Simulation summary

## lanthanum bismuth antimonide (LaBiSb₂) [P4/mmm]
r²SCAN+rVV10 results
closest Bi–Sb contact distance: 3.39 Å
closest La–Sb contact distance: 3.39 Å

## C10H6Cl2O2 [P212121]
r²SCAN+rVV10 results
closest H–O contact distance: 0.97 Å
closest C–H contact distance: 1.08 Å
closest C–O contact distance: 1.35 Å
shortest C–C bond length: 1.37 Å
closest C–Cl contact distance: 1.73 Å

## Cs₂WBr₂Cl₄ [I4/mmm]
r²SCAN+U+rVV10 results
closest W–Cl contact distance: 2.39 Å
closest W–Br contact distance: 2.59 Å
closest Cs–Br contact distance: 3.66 Å

## MnBC5O5Cl2 [Fdd2]
r²SCAN+U+rVV10 results
closest C–O contact distance: 1.14 Å
closest B–Cl contact distance: 1.78 Å
closest Mn–C contact distance: 1.84 Å

## strontium rhodium tin oxide (Sr₂RhSnO₆) [P2₁/c]
r2SCAN meta-GGA results
closest Rh–O contact distance: 1.99 Å
closest Sn–O contact distance: 2.04 Å
closest Sr–O contact distance: 2.50 Å

## strontium actinium cobalt oxide (SrAcCoO₄) [Ama2]
r²SCAN+U results
closest Co–O contact distance: 1.93 Å
closest Ac–O contact distance: 2.51 Å
closest Sr–O contact distance: 2.52 Å

## Hf4Ti3Nb [Pmm2]
r2SCAN meta-GGA results
shortest Ti–Ti bond length: 2.73 Å
closest Ti–Nb contact distance: 2.78 Å
closest Hf–Ti contact distance: 2.91 Å
closest Hf–Nb contact distance: 2.92 Å

## RaSr2Bi2 [P-3m1]
r²SCAN+rVV10 results
closest Sr–Bi contact distance: 3.34 Å
closest Ra–Bi contact distance: 3.81 Å